| Crystal | Symmetry | System | Theory | Density of states N(E) averaged over approximately E_F ± 0.2 eV [states/eV per atom] |
|---|---|---|---|---|
| W2MoSi6(0 1 0) slab | Fmmm, orthorhombic | film thickness 7.9 Å | DFT (PBEsol) | 0.604 |